r2SCAN meta-GGA predicts that Sn₆Rh₆Ca (Immm, orthorhombic) has a ⟨V_Bader⟩(Ca) of 13.2 Å3, a ⟨V_Bader⟩(Rh) of 18.3 Å3 and a ⟨V_Bader⟩(Sn) of 19.3 Å3.